Computed values

Formula  Symmetry  System  Method  Remark  Result  experimental value
AlO₄W  C2/m  temperature: 300, grain: 50  Boltzmann equation in PET-MAD, on a structure that the potential relaxed and DFT didn't  -  directionally averaged lattice contribution to the thermal conductivity at 300 K (MLFF + BTE) 30.38 W m-1 K-1; highest principal lattice thermal conductivity at 300 K from the Peierls–Boltzmann equation with a machine-learned force field 42.45 W m-1 K-1; lowest principal lattice thermal conductivity (LTC) at 300 K from a phonon BTE calculation with a machine learning potential (MLP) 18.63 W m-1 K-1; MLIP-based Boltzmann-transport lattice thermal conductivity anisotropy (highest/lowest direction) at 300 K 2.28; directionally averaged lattice thermal conductivity κ_L of the isotopically pure crystal at 300 K from the phonon BTE with an ML potential 30.68 W m-1 K-1; average fractional linewidth Γ/ω at T = 300 K from the phonon BTE with an ML potential 0.89 %  -
CdCl₆Mg₂  P-31m  temperature: 300  r²SCAN+rVV10  -  lattice thermal conductivity along the most conductive direction at 300 K (BTE, r2SCAN) 3.40 W m-1 K-1; isotopically pure average lattice thermal conductivity at 300 K (r2SCAN, BTE) 2.57 W m-1 K-1; τ_4ph⁻¹/τ_tot⁻¹ for heat-carrying modes (r2SCAN-BTE, T = 300 K) 7.2 %; phonon MFP at 50% of cumulative κ_L at 300 K from the Boltzmann transport equation with r2SCAN 24.8 nm; aa component of the lattice thermal conductivity tensor at 300 K (BTE with r2SCAN force constants) 3.40 W m-1 K-1; r2SCAN lattice thermal conductivity κ_L in the b direction at 300 K from the phonon Boltzmann equation 3.40 W m-1 K-1  -
Ag3Ge5As6  I-43m  -  DFT (r2SCAN)  -  shear modulus μ 32 GPa; elastic modulus 82 GPa  -
FFeO₃Sn  Amm2  -  r²SCAN+U  -  mean atomic volume 11.7 Å³ per atom  -
CsCuS2  Cmcm  -  DFT (r2SCAN)  -  mean atomic volume 33.9 Å³ per atom  -
As₃CuNaRb₃Si  P-6  -  r²SCAN with independent particles and HSE06's gap, at long wavelengths  -  independent-particle birefringence Δn in the long-wavelength limit 0.853; independent-particle refractive index in the long-wavelength limit 2.74  -
Ge₃N₄  P-43m  -  DFT (r2SCAN)  -  mass per unit volume 5.57 g/cc; decomposition energy (negative if stable) 184 meV per atom; cohesive energy (E_coh) 4.38 eV/atom  Ge3N4 (phase not stated): density = 5.2 g/cm³
CsTiBO4  P63mc  -  DFT (r2SCAN)  -  formation energy -2.80 eV/atom  -
Cd2AuAlS4  I-42m  (102) surface  DFT (r2SCAN)  -  surface energy γ 0.40 J/m²  -
TiNi2In2  P-3m1  -  DFT (r2SCAN)  -  formation energy -0.28 eV/atom  -
F₃O₃Ta₂  Pmmm  -  DFT (r2SCAN)  the magnetic order is undecided  site magnetic moment (max.) 0.05 μB; μ_0M_s 0.02 T; absolute value of the spin polarization at E_F 2 %; energy advantage of parallel spin alignment over the best alternative arrangement 0.4 meV per magnetic atom  -
CInSc₂ MAX phase  -  -  DFT (PBEsol)  -  compression modulus 90 GPa  -